r²SCAN+rVV10 gives a surface O atom (bonded to 3 Ir, and to Ga of the adsorbate; level with the adsorbate-free surface's top heavy atom) beside intact adsorbed GaEt3 on Ir(111)-(2×2) with 0.25 ML of O in fcc sites (θ = 0.98 nm⁻²) (remark: at best metastable, as a reacted form is lower) an oxygen–iridium bond length of 2.07 Å and a surface–adsorbate O–Ga bond length of 2.05 Å.